C$_{8}$H$_{10}$MnN$_{12}$ in P-1 by r²SCAN+rVV10 => N–H nearest-neighbor distance 1.01 Å, C–H nearest-neighbor distance 1.08 Å, N–N nearest-neighbor distance 1.15 Å, C–N nearest-neighbor distance 1.32 Å, Mn–N nearest-neighbor distance 2.22 Å
ReS2O9Cl in P-1 by r²SCAN+rVV10 => splitting of the top two valence bands 0.00 eV
Mg$_{4}$NiAu$_{2}$ in R-3m by r²SCAN => real part of the relative permittivity at 633 nm -12, imaginary part of the dielectric function at 633 nm 15
ScHf2Rh4Zn in R-3m by r²SCAN => λ$_{dip}$ (reflectance) 450 nm, R at the reflectance dip 37 %